* Y₃Pt₄Ge₄ (space group Immm): DFT (r2SCAN) E_form -1.1 eV per atom
* AgNi₅Te₈ (space group F4̄3m): DFT (r2SCAN) E_form -0.2 eV per atom
* Li₃ScTi₂S₆ (space group P1̄): DFT (r2SCAN) E_form -1.7 eV per atom
* TiSb(PO₄)₃ (space group R3c): DFT (r2SCAN) E_form -2.4 eV per atom
* elemental ruthenium (space group Fmm2): DFT (r2SCAN) E_form 0.1 eV per atom
* Mg₂Cu₂Ga (space group Immm): DFT (r2SCAN) E_form -0.2 eV per atom
* BaMgVF₆ (space group P3̄1c): r2SCAN+U E_form -3.7 eV per atom
* VNi₁₂In₃ (space group P4/mmm): DFT (r2SCAN) E_form -0.1 eV per atom
* YNiAl (space group P6̄2m): DFT (r2SCAN) E_form -0.6 eV per atom
* CsPu₂Br₆ (space group P3̄1m): r2SCAN+U E_form -2.0 eV per atom
* Y₄Al₂O (space group I4/mmm): DFT (r2SCAN) E_form -1.1 eV per atom
* SrCuBi2 (space group I4/mmm): r2SCAN+rVV10 E_form -0.5 eV per atom
* ScCuAu₄ (space group P4/mmm): DFT (r2SCAN) E_form -0.4 eV per atom
* ZnBeS₂ (space group Pmc2₁): DFT (r2SCAN) E_form -1.1 eV per atom
* La₄CN (space group P2/m): r2SCAN+rVV10 E_form -0.6 eV per atom
* Cs2Ta3Cl9 (space group C2/m): r2SCAN+rVV10 E_form -1.8 eV per atom
* Ba₂SrUAs₄ (space group P2/m): r2SCAN+rVV10 E_form -1.2 eV per atom
* MnPaBr₆ (space group R3̄): r2SCAN+U+rVV10 E_form -1.5 eV per atom
* Hg3(BO3)2 (space group R-3c): r2SCAN+rVV10 E_form -1.4 eV per atom
* C₂₀H₁₂N₄S₂Se₂ (space group P2₁/c): r2SCAN+rVV10 E_form 0.1 eV per atom
* LiLaRuH₆ (space group P3m1): DFT (r2SCAN) E_form -0.5 eV per atom
* Y₂Ru₃ (space group Cmce): DFT (r2SCAN) E_form -0.3 eV per atom
* Cs₂LiSbBr₆ (space group Fm3̄m): r2SCAN+rVV10 E_form -1.5 eV per atom
* Rb₂KAcCl₆ (space group P2₁/c): r2SCAN+rVV10 E_form -2.5 eV per atom